Simulation summary

At the GGA-PBEsol level, Bi5/Rh(111) (lowest flat-lying form) shows a minimum Bi-Bi interatomic distance in the cluster of 3.32 angstrom, a minimum distance to surface Rh atoms of 2.61 angstrom, an overall charge state of the cluster from Bader charge analysis of 1.79 e, a ms of the cluster (Hirshfeld, net) of 0.0 μB and a cluster–support adhesion energy, E_adh (gas-phase cluster fixed in the adsorbed geometry as reference, positive for binding) of 16.74 eV.
At the r2SCAN+rVV10 level, a 2-atom Bi cluster on bare C54-TiSi2(001) (lowest form found, including any reaction with the surface) (remark: it reacts with the surface, and a lower structure may well be missing; the thin slab distorts; the surface is metastable, as it has a lower form) shows a minimum Bi-Bi interatomic distance in the cluster of 3.36 angstrom, a minimum distance to surface Si atoms of 2.68 angstrom, an overall charge state of the cluster from Bader charge analysis of -0.56 e, a ms of the cluster (Hirshfeld, net) of 0.0 μB and a cluster–support adhesion energy, E_adh (gas-phase cluster fixed in the adsorbed geometry as reference, positive for binding) of 5.19 eV.
According to r2SCAN+rVV10, Bi_3 on clean TaC(100) (lowest heaped or upright form) has a minimum Bi-Bi interatomic distance in the cluster of 2.90 angstrom, a minimum distance to surface C atoms of 2.90 angstrom, an overall charge state of the cluster from Bader charge analysis of -0.40 e, a ms of the cluster (Hirshfeld, net) of 0.8 μB and a cluster–support adhesion energy, E_adh (gas-phase cluster fixed in the adsorbed geometry as reference, positive for binding) of 2.45 eV.